Calculated properties

Task: estimate the DFT (LDA) result for the neutral point defect Zn<sub>Sc</sub> in ordered Sc<sub>2</sub>Mg<sub>0.5</sub>Zn<sub>0.5</sub>S<sub>4</sub> in F-43m (28-atom simulation cell).
Answer: calculated widest gap near the Fermi level 0.883 eV and calculated gap between filled and empty levels 0.000 eV

Q: What does DFT-PBEsol give for Li substituting for Zn (next to 3 S and 1 Se) in Zn2SSe in P3m1 (1 in 18)?
A: The calculated widest gap near the Fermi level is 1.656 eV and the calculated gap between filled and empty levels is 0.000 eV.

Q: What does DFT-PBE give for the point defect Sb<sub>Ge</sub> in beta-Ge<sub>3</sub>N<sub>4</sub> in P6<sub>3</sub>/m (site fraction 1/12)?
A: The calculated widest gap near the Fermi level is 1.262 eV and the calculated gap between filled and empty levels is 0.000 eV.

Task: estimate the r2SCAN+D3(BJ)-ATM result for Y<sub>2</sub>Zr<sub>2</sub>O<sub>7</sub> in Fd-3m.
Answer: calculated widest gap near the Fermi level 3.403 eV and calculated gap between filled and empty levels 3.403 eV

Q: What does HSE06@PBE give for CSi<sub>5</sub>N<sub>8</sub> in I-4?
A: The calculated widest gap near the Fermi level is 3.659 eV and the calculated gap between filled and empty levels is 3.659 eV.

Q: What does HSE06@PBE give for a neutral F vacancy in CaF2 in Fm-3m (24-atom cell)?
A: The calculated widest gap near the Fermi level is 6.780 eV, the calculated gap between filled and empty levels is 1.308 eV, the net spin moment of the cell is 1 μB and the largest spin moment on one atom is 0.028 μB.
Measurements on undoped CaF2 (Fm-3m) find a band gap of 12.0 eV (298 K).

Q: What does HSE06@PBE give for the point defect Ge<sub>Si</sub> in KAlSiO<sub>4</sub> in P31c (site fraction 1/6)?
A: The calculated widest gap near the Fermi level is 6.200 eV and the calculated gap between filled and empty levels is 6.200 eV.

Task: estimate the r2SCAN+D3(BJ)-ATM+SOC result for the neutral point defect v<sub>S</sub> (site 1 of 3) in ordered WS<sub>1.5</sub>Se<sub>0.5</sub> in P3m1 (24-atom simulation cell).
Answer: calculated widest gap near the Fermi level 0.476 eV and calculated gap between filled and empty levels 0.476 eV